DFT results

Q: What does PBEsol on r²SCAN geometries give for vacancy-mediated molybdenum diffusion in cubic Al$_{2}$Au [Fm-3m, No. 225] (substituting for Al, as a complex with a vacant Al site) (remark: not checked against measurements; activation energies built on it missed their lab check)?
A: The highest saddle-point energy for solute jumps, relative to the most stable solute–vacancy pair is 2.42 eV.